DFT results

According to r2SCAN+U+rVV10, Sr2NiF6 [P21/c, #14] (remark: the magnetic order is undecided) has a magnetic moment of 0.22 μ_B/atom.